DFT results

We ran PBE+D3(BJ) on Bi substituting for Se (site 2 of 4) in MoSSe in P3m1 (1 in 12) and found that its lattice parameter a is 3.205 Å, its cell parameter along the c axis is 25.11 Å, its average distance from the dopant site to its 3 nearest neighbors is 2.893 Å and its ΔV/V (per-atom volumes) is 1.115 %.